Simulation summary

crystal, case, method, remark, result
an isolated pair of neutral Sr and Hf atoms, "lowest electronic state found, relative to the separate atoms", scalar-relativistic MP2, not checked against measurements, interaction energy (1 Å apart) 221.6 eV
isolated neutral Br–Au atom pair, "pair energy minus the sum of the isolated-atom energies, lowest state found", scalar-relativistic ωB97M-V, not checked against measurements, interaction energy (0.8 Å apart) 600.5 eV; interaction energy (0.9 Å apart) 368.0 eV; interaction energy (1 Å apart) 226.6 eV; interaction energy (1.1 Å apart) 140.8 eV; interaction energy (1.2 Å apart) 88.20 eV; interaction energy (1.3 Å apart) 55.35 eV
isolated neutral Ti–Se atom pair, "pair energy minus the sum of the isolated-atom energies, lowest state found", scalar-relativistic MP2, "not checked against measurements; less sure, as one determinant describes the pair poorly", interaction energy (1.1 Å apart) 71.80 eV
isolated neutral In–Re atom pair, "pair energy minus the sum of the isolated-atom energies, lowest state found", scalar-relativistic Hartree-Fock, not checked against measurements, interaction energy (0.4 Å apart) 8139.4 eV; interaction energy (0.45 Å apart) 5622.7 eV; interaction energy (0.5 Å apart) 4002.6 eV; interaction energy (0.6 Å apart) 2185.8 eV; interaction energy (0.7 Å apart) 1256.0 eV; interaction energy (0.8 Å apart) 738.4 eV
isolated neutral Al–Ni atom pair, "pair energy minus the sum of the isolated-atom energies, lowest state found", scalar-relativistic LDA, not checked against measurements, interaction energy (0.5 Å apart) 712.8 eV; interaction energy (0.6 Å apart) 408.4 eV; interaction energy (0.7 Å apart) 244.9 eV; interaction energy (0.8 Å apart) 144.4 eV; interaction energy (0.9 Å apart) 84.05 eV; interaction energy (1 Å apart) 49.11 eV
isolated neutral Ba–Lu atom pair, "pair energy minus the sum of the isolated-atom energies, lowest state found", scalar-relativistic Hartree-Fock, not checked against measurements, interaction energy (1.5 Å apart) 47.72 eV; interaction energy (1.6 Å apart) 34.43 eV; interaction energy (1.8 Å apart) 18.07 eV; interaction energy (2 Å apart) 9.535 eV; interaction energy (2.2 Å apart) 5.089 eV; interaction energy (2.4 Å apart) 2.739 eV
isolated neutral O–La atom pair, "pair energy minus the sum of the isolated-atom energies, lowest state found", scalar-relativistic LDA, not checked against measurements, interaction energy (0.6 Å apart) 483.6 eV; interaction energy (0.7 Å apart) 292.1 eV; interaction energy (0.8 Å apart) 177.0 eV; interaction energy (0.9 Å apart) 101.4 eV; interaction energy (1 Å apart) 54.84 eV; interaction energy (1.1 Å apart) 27.15 eV
an isolated pair of neutral Li and Re atoms, "lowest electronic state found, relative to the separate atoms", scalar-relativistic LDA, "not checked against measurements; lacks spin-orbit coupling, which matters here", interaction energy (1.3 Å apart) 6.675 eV; interaction energy (1.4 Å apart) 4.567 eV; interaction energy (1.5 Å apart) 3.275 eV; interaction energy (1.6 Å apart) 2.087 eV; interaction energy (1.8 Å apart) 0.295 eV; interaction energy (2 Å apart) -0.673 eV
isolated neutral Nb–Ir atom pair, "pair energy minus the sum of the isolated-atom energies, lowest state found", scalar-relativistic PBE0, "not checked against measurements; lacks spin-orbit coupling, which matters here", interaction energy (1.8 Å apart) -2.547 eV; interaction energy (2 Å apart) -4.503 eV
isolated neutral F–Se atom pair, "pair energy minus the sum of the isolated-atom energies, lowest state found", scalar-relativistic CCSD(T), not checked against measurements, interaction energy (0.15 Å apart) 10195.5 eV; interaction energy (0.2 Å apart) 5876.9 eV; interaction energy (0.25 Å apart) 3778.1 eV; interaction energy (0.3 Å apart) 2491.2 eV; interaction energy (0.35 Å apart) 1689.1 eV; interaction energy (0.4 Å apart) 1180.4 eV
isolated neutral Tc–Lu atom pair, "pair energy minus the sum of the isolated-atom energies, lowest state found", scalar-relativistic CCSD(T), not checked against measurements, interaction energy (0.9 Å apart) 344.5 eV; interaction energy (1 Å apart) 204.0 eV; interaction energy (1.1 Å apart) 122.0 eV; interaction energy (1.2 Å apart) 73.23 eV; interaction energy (1.3 Å apart) 43.50 eV; interaction energy (1.4 Å apart) 25.17 eV
isolated neutral Sr–La atom pair, "pair energy minus the sum of the isolated-atom energies, lowest state found", scalar-relativistic CCSD(T), not checked against measurements, interaction energy (0.35 Å apart) 8274.9 eV; interaction energy (0.4 Å apart) 5662.8 eV; interaction energy (0.45 Å apart) 4052.8 eV; interaction energy (0.7 Å apart) 1022.0 eV; interaction energy (0.8 Å apart) 624.4 eV; interaction energy (0.9 Å apart) 404.7 eV
an isolated pair of neutral Mg and Ir atoms, "lowest electronic state found, relative to the separate atoms", scalar-relativistic MP2, "not checked against measurements; lacks spin-orbit coupling, which matters here", interaction energy (0.9 Å apart) 170.8 eV; interaction energy (1 Å apart) 107.7 eV; interaction energy (1.1 Å apart) 68.06 eV; interaction energy (1.2 Å apart) 43.44 eV; interaction energy (1.3 Å apart) 28.09 eV; interaction energy (1.4 Å apart) 18.05 eV
an isolated pair of neutral V and Re atoms, "lowest electronic state found, relative to the separate atoms", scalar-relativistic PBE0, "not checked against measurements; lacks spin-orbit coupling, which matters here", interaction energy (1.6 Å apart) 0.094 eV; interaction energy (1.8 Å apart) -2.064 eV
isolated neutral F–Cl atom pair, "pair energy minus the sum of the isolated-atom energies, lowest state found", scalar-relativistic CCSD(T), not checked against measurements, interaction energy (0.35 Å apart) 1006.2 eV; interaction energy (0.4 Å apart) 728.8 eV; interaction energy (0.45 Å apart) 547.9 eV; interaction energy (0.5 Å apart) 422.2 eV; interaction energy (0.6 Å apart) 243.6 eV; interaction energy (0.7 Å apart) 134.2 eV
an isolated pair of neutral Mg and Sb atoms, "lowest electronic state found, relative to the separate atoms", scalar-relativistic Hartree-Fock, not checked against measurements, interaction energy (2 Å apart) 3.626 eV; interaction energy (2.2 Å apart) 1.718 eV; interaction energy (2.4 Å apart) 0.561 eV; interaction energy (2.6 Å apart) 0.045 eV
an isolated pair of neutral He and B atoms, "lowest electronic state found, relative to the separate atoms", scalar-relativistic Hartree-Fock, not checked against measurements, interaction energy (0.05 Å apart) 2223.8 eV; interaction energy (0.07 Å apart) 1446.1 eV; interaction energy (0.1 Å apart) 892.8 eV; interaction energy (0.125 Å apart) 651.3 eV; interaction energy (0.15 Å apart) 498.9 eV; interaction energy (0.2 Å apart) 319.5 eV
an isolated pair of neutral Mg and Pt atoms, "lowest electronic state found, relative to the separate atoms", scalar-relativistic r2SCAN, not checked against measurements, interaction energy (0.6 Å apart) 761.2 eV; interaction energy (0.7 Å apart) 448.7 eV; interaction energy (0.8 Å apart) 275.3 eV
isolated neutral Zr–Os atom pair, "pair energy minus the sum of the isolated-atom energies, lowest state found", scalar-relativistic LDA, "not checked against measurements; lacks spin-orbit coupling, which matters here", interaction energy (1.8 Å apart) -7.111 eV; interaction energy (2 Å apart) -8.652 eV
isolated neutral Li–Bi atom pair, "pair energy minus the sum of the isolated-atom energies, lowest state found", scalar-relativistic CCSD(T), "not checked against measurements; lacks spin-orbit coupling, which matters here", interaction energy (0.7 Å apart) 163.6 eV; interaction energy (0.8 Å apart) 103.2 eV; interaction energy (0.9 Å apart) 66.03 eV; interaction energy (1 Å apart) 43.11 eV; interaction energy (1.1 Å apart) 28.76 eV; interaction energy (1.2 Å apart) 19.57 eV
isolated neutral Si–Nb atom pair, "pair energy minus the sum of the isolated-atom energies, lowest state found", scalar-relativistic PBE0, not checked against measurements, interaction energy (1.1 Å apart) 68.27 eV; interaction energy (1.2 Å apart) 43.03 eV; interaction energy (1.3 Å apart) 26.98 eV; interaction energy (1.4 Å apart) 16.68 eV; interaction energy (1.5 Å apart) 9.988 eV; interaction energy (1.6 Å apart) 5.332 eV
isolated neutral C–Se atom pair, "pair energy minus the sum of the isolated-atom energies, lowest state found", scalar-relativistic r2SCAN, not checked against measurements, interaction energy (0.125 Å apart) 9687.9 eV; interaction energy (0.15 Å apart) 6979.3 eV; interaction energy (0.2 Å apart) 3981.7 eV; interaction energy (0.25 Å apart) 2519.1 eV; interaction energy (0.3 Å apart) 1719.6 eV; interaction energy (0.35 Å apart) 1202.4 eV
isolated neutral Mg–Ru atom pair, "pair energy minus the sum of the isolated-atom energies, lowest state found", scalar-relativistic LDA, not checked against measurements, interaction energy (0.2 Å apart) 9720.8 eV; interaction energy (0.25 Å apart) 5963.4 eV; interaction energy (0.3 Å apart) 3887.9 eV; interaction energy (0.35 Å apart) 2679.3 eV; interaction energy (0.4 Å apart) 1925.5 eV; interaction energy (0.45 Å apart) 1400.8 eV
isolated neutral Rh–Te atom pair, "pair energy minus the sum of the isolated-atom energies, lowest state found", scalar-relativistic ωB97M-V, not checked against measurements, interaction energy (1.4 Å apart) 44.00 eV; interaction energy (1.5 Å apart) 27.15 eV; interaction energy (1.6 Å apart) 16.10 eV; interaction energy (1.8 Å apart) 4.310 eV; interaction energy (2 Å apart) -0.535 eV; interaction energy (2.2 Å apart) -2.320 eV